According to r²SCAN, Cd substituting for Pt in L10 NiPt (space group P4/mmm) (12.5% Cd) has a density of states within about 0.4 eV of the Fermi energy of 1.091 states/eV per atom.
At the HSE level, CrFe2AlC (space group P4/mmm, no. 123) shows a density of states within about 0.4 eV of the Fermi energy of 0.317 states/eV per atom, a spin polarisation near the Fermi level of -10.96 % and a highest spin moment of any atom of 2.641 μB.
According to GGA-PBEsol, Ni6Co5Pt (space group Pm, no. 6) has a density of states within about 0.4 eV of the Fermi energy of 1.182 states/eV per atom, a spin polarisation near the Fermi level of -61.98 %, a highest spin moment of any atom of 1.773 μB and an enthalpy of mixing ΔH_mix from the P2/m end members NiPt and NiCo of 12.39 meV atom⁻¹.
According to MGGAC, Hf3Cr3As2P (space group P-6, no. 174) has a density of states within about 0.4 eV of the Fermi energy of 0.772 states/eV per atom.
At the GGA-PBEsol level, LaYGaAl (space group F-43m, no. 216) shows a density of states within about 0.4 eV of the Fermi energy of 0.510 states/eV per atom.
At the HSE level, FeCoSi (space group Pnma) shows a density of states within about 0.4 eV of the Fermi energy of 0.252 states/eV per atom, a spin polarisation near the Fermi level of -16.85 % and a highest spin moment of any atom of 3.023 μB.
At the rev-vdW-DF2 level, fluorite-type platinum dialuminide shows a density of states within about 0.4 eV of the Fermi energy of 0.390 states/eV per atom.
According to r²SCAN, a neutral Se vacancy (site 3 of 3) in WSe6ICl6 (space group P-1) (28-atom cell) has a density of states within about 0.4 eV of the Fermi energy of 0.576 states/eV per atom.